Simulation summary

According to DFT (PBEsol), ordered Zr0.25Ti0.75O2 [P2/m, no. 10] (-3% equibiaxial strain in (010)) has a lowest zone-center optical phonon frequency (negative if imaginary) of -112.0 cm-1, an average ε∞ of 7.239 and a directionally averaged long-wavelength refractive index of 2.690.